Calculated properties

Calculations on a freestanding sheet of CoNiBr4 with DFT (r2SCAN) yield a largest single-site spin moment (m_max) of 2.558 Bohr magnetons.
With PBE+U, we obtain for triclinic CaV2P4O14 [P-1] a largest single-site spin moment (m_max) of 1.910 Bohr magnetons.
Calculations on monoclinic Cs2Cu2Cl3Br3 [Cm] with DFT (LDA) yield a largest single-site spin moment (m_max) of 0.001 Bohr magnetons.
Calculations on CdMnSeTe [R3m] (+2% uniaxial strain along [0001]) with DFT-PBEsol (remark: not the ground state) yield a largest single-site spin moment (m_max) of 4.247 Bohr magnetons, a strain energy per atom of 1.725 meV per atom and a longitudinal stress in uniaxial tension (+) or compression (−) of 0.994 GPa.
With DFT (LDA), we obtain for a freestanding sheet of CrPSe4 (+6% biaxial strain in its plane) a largest single-site spin moment (m_max) of 3.243 Bohr magnetons.
Calculations on cubic potassium hexabromorhenate (+2% biaxial strain in the (111) plane) with HSE06@PBE (remark: not the ground state) yield a largest single-site spin moment (m_max) of 2.212 Bohr magnetons.
Calculations on MnZnS2 [Cm] (-2% biaxial strain in the (010) plane) with DFT-PBEsol yield a largest single-site spin moment (m_max) of 3.947 Bohr magnetons, a strain energy per atom of 5.571 meV per atom and a mean in-plane normal stress in the tension-positive convention of -2.212 GPa.
With DFT-PBE, we obtain for orthorhombic Sc3Mn2Si3 [Cmcm] a largest single-site spin moment (m_max) of 2.090 Bohr magnetons.